r²SCAN predicts that orthorhombic GdTe2 (space group No. 71) has a ΔEf of -1.4 eV/atom.